DFT results

zinc(II) oxide (ZnO), Ir$_{\mathrm{Zn}}$, charge +2, spin 1/2, about Cs symmetry, nucleus: Zn with 4 O at 1.94 to 2.01 Å, 3.5 Å from the atom with the most spin, mean of 2 alike by r2SCAN on HSE06 geometries (remark: sensitive to the k-mesh) → eQV_zz/h (⁶⁷Zn) 18.4 MHz, Voronoi spin population of the atom 0.016 electrons